DFT results

crystal, space group, theory, result
CoVO₃, "Pnma, #62", r2SCAN+rVV10, theoretical E_g^dir 0.90 eV
calcite-type GaBO₃, "R3̄c, #167", HSE06 hybrid DFT, theoretical E_g^dir 6.21 eV
RbOH·2H₂O, "I4mm, #107", r2SCAN+D3, theoretical E_g^dir 5.81 eV
Sr₂AuAs, "Fm3̄m, #225", DFT (PBE), theoretical E_g^dir 0.73 eV
TaOCl₂, "Pmmn, #59", HSE06 hybrid DFT, theoretical E_g^dir 1.90 eV
Cu₃AlS₃, "R3̄, #148", HSE06 hybrid DFT, theoretical E_g^dir 1.75 eV; density 4.77 g/cm3; E_hull (compound itself excluded from the hull) 149 meV per atom
RbCaAs, "P4/nmm, #129", HSEsol, theoretical E_g^dir 2.27 eV; density 3.25 g/cm3; E_hull (compound itself excluded from the hull) -85 meV per atom
SrCaI₄, "P2/m, #10", HSE06 hybrid DFT, theoretical E_g^dir 4.55 eV